Simulation summary

r2SCAN meta-GGA predicts that the (101) surface of BaPdSn3 in I4mm (ending in half a plane of Ba over Sn and Pd) has a work function of 2.77 eV.
r2SCAN meta-GGA predicts that a (100) slab of LaB$_{2}$C$_{2}$ in P4/mbm, tetragonal (top layer half a plane of La, then B) has a work function of 1.79 eV.
r2SCAN meta-GGA predicts that a (100) slab of molybdenum diphosphide (MoP$_{2}$) in Cmc2$_{1}$, orthorhombic (top layer half a plane of MoP$_{2}$, then MoP$_{2}$) has a work function of 4.11 eV.
r2SCAN meta-GGA predicts that a (111) slab of Ru$_{2}$AlSn in Fm$\bar{3}$m, cubic (top layer half a plane of Ru, then Al) has a work function of 4.58 eV.
r2SCAN meta-GGA gives a (011) slab of Sc$_{3}$Ir$_{4}$Al in Pmmm, orthorhombic (top layer ScIr, then IrAl) a work function of 3.32 eV.
r2SCAN meta-GGA gives a (001) slab of Ta$_{5}$Si in Cmmm, orthorhombic (top layer half a plane of Ta$_{2}$Si, then 3 Ta) a work function of 3.79 eV.
r2SCAN meta-GGA predicts that a (110) slab of filled skutterudite EuFe$_{4}$P$_{12}$ (top layer 2 P, then Fe$_{2}$P$_{2}$) has a work function of 5.02 eV.
r2SCAN meta-GGA predicts that the (110) surface of SrPdGa3 in Cmcm (ending in Pd over Sr) has a work function of 3.58 eV.
r2SCAN meta-GGA gives a (0001) slab of SrPd$_{3}$Al$_{2}$ in P6/mmm, hexagonal (top layer SrAl$_{2}$, then 3 Pd) a work function of 3.61 eV.
r2SCAN meta-GGA gives the (100) surface of Ba2BiZrO6 in P-1 (ending in half a plane of Bi over O) a work function of 3.00 eV.
r2SCAN meta-GGA predicts that the (10-11) surface of CaCu5-type LaCu5 in P6/mmm (ending in half a plane of Cu over Cu and LaCu2) has a work function of 3.84 eV.
r2SCAN meta-GGA gives a (11$\bar{2}$0) slab of BaTaS$_{3}$ in P6$_{3}$/mmc, hexagonal (top layer half a plane of S, then BaTaS) a work function of 3.84 eV.
r2SCAN meta-GGA predicts that TmNi4In(111) surface in F-43m (top layer a half layer of In, then Ni) has a work function of 4.05 eV.
r2SCAN meta-GGA gives a (100) slab of CoPdP in P4/nmm, tetragonal (top layer half a plane of CoPdP, then CoPdP) a work function of 4.69 eV.
r2SCAN meta-GGA gives a (001) slab of Gd$_{4}$B$_{3}$C$_{4}$ in P2/m, monoclinic (top layer Gd, then C) a work function of 2.89 eV.
r2SCAN+rVV10 gives the (013) surface of (O2)PdF5 in P1 (ending in O2F (out of (O2)PdF5) over O2PdF4 (out of (O2)PdF5) and (O2)PdF5) (remark: The work function lies outside the usual range, so it may be wrong) a work function of 7.73 eV.